First-principles data

(111) surface of iridium with 25% of its fcc hollows occupied by oxygen in a 2×2 superstructure, surface Ir atom (bonded to 9 Ir, and to N of the adsorbate; 1.0 Å below the adsorbate-free surface's top heavy atom; one of 2 alike) beside intact adsorbed Hf(NMe2)4, coverage = 0.98/nm2 by r2SCAN+rVV10 => minimum bond distance r_min(Ir–Ir) 2.68 angstrom, maximum bond distance r_max(Ir–Ir) 2.85 angstrom, distance from surface Ir to the bonded N atom of the adsorbate 2.18 angstrom